## reconstructed OH-terminated amorphous InGaZnO4 surface with 6.9 HCl/nm² added, recoil ejection of ZnCl2 from the surface, kick along the outward normal to the group ZnCl2 as a whole, which has 2 Zn-Cl bonds to the surface and whose Zn lies 2.13 Å below the highest atom, 1.16 nm² cell at 0 K
r²SCAN molecular dynamics results
remark: not checked against measurements; a learned potential made the glass
outward E_kin of ZnCl2 after escape (estimate for 4.738 eV recoil): 2.01 eV

## tetragonal AlTiN2 [I4_1/amd, no. 141], one He atom captured by the Ti monovacancy, He next to 6 N, one Al atom moved from its own site to a site of Ti
PBEsol on rescaled r²SCAN geometries results
remark: not checked against measurements; the lone vacancy reconstructs, with one Al atom moved from its own site to a site of Ti
interstitial He–vacancy binding energy without zero-point correction (positive = attractive): 3.91 eV
energy released when the vacancy captures an interstitial He atom (positive if exothermic, with r²SCAN zero-point correction): 3.96 eV

## zinc-blende InP [F-43m], Mg on In's site next to P on In's site, charge +1, Cs symmetry, local vibrational mode: the 2nd highest of 12 found about its light atoms
RPBE at r²SCAN's lattice results
remark: further local modes may be missing
harmonic vibrational frequency (64-site supercell, single k-point): 383 cm^-1

## amorphous oxide of Ga and Zn in the atomic ratio 1:1, O atom (bonded to 2 Ga and 2 Zn at 1.86 to 2.10 Å), defect-free, quenched sample 7
HSE06 on r²SCAN geometries results
remark: such values missed their lab check; a learned potential made the glass; the sign means little, as η is near 1
nuclear quadrupole coupling constant C_Q of ¹⁷O: -2.34 MHz

## TiC [Fm-3m], Ir on C's site
RPBE on r²SCAN geometries results
remark: not checked against measurements
dissolution energy of Ir with bulk Ir and diamond as reference states: 5.45 eV

## amorphous oxide of In and Ga in the atomic ratio 2:1, O atom (bonded to 2 In and 1 Ga; 2.79 Å from the defect) at an O vacancy (charge 0; the missing O was bonded to 2 In and 1 Ga; nearest metals Ga at 1.5 Å, In at 1.9 Å, In at 2.4 Å, In at 3.2 Å and Ga at 3.3 Å)
LAK on r²SCAN geometries results
remark: such values missed their lab check; a learned potential made the glass
nuclear quadrupole coupling constant C_Q of ¹⁷O: 5.06 MHz

## ligand redistribution Ir(CH3)3F3(g) + Al(CH3)3(g) → Ir(CH3)4F2(g) + Al(CH3)2F(g)
transition-state theory with Eckart tunneling on r²SCAN-D4//ωB97X-D3(BJ) results
remark: not checked against measurements; part of the path wasn't followed, so the barrier may be higher; overstated, as the saddle lies below the reactants; the pair may be trapped as a complex; strong spin-orbit coupling is left out
log₁₀ of the second-order rate constant (cm³ molecule⁻¹ s⁻¹) in the infinite-pressure limit at 100 °C: -9.5
log₁₀ of the second-order rate constant (cm³ molecule⁻¹ s⁻¹) in the infinite-pressure limit at 200 °C: -9.5
log₁₀ of the second-order rate constant (cm³ molecule⁻¹ s⁻¹) in the infinite-pressure limit at 300 °C: -9.8
log₁₀ of the second-order rate constant (cm³ molecule⁻¹ s⁻¹) in the infinite-pressure limit at 400 °C: -10.4

## uncovered (0001) face of cobalt, C atom (in CH3; bonded to 3 H, and to 3 Co of the surface) of the adsorbed product of the step GaMe3 → GaMe2* + Me*, coverage 1.19 per nm²
r²SCAN on r²SCAN+rVV10 geometries results
remark: the product may have lower forms
net Bader charge of the carbon atom in the ground state: -0.50 e
atoms-in-molecules (AIM) charge on C with the core vacancy present and its charge counted: -1.22 e
screening electrons gained by the adsorbate with the core hole (Bader count, which overstates charge transfer): 0.66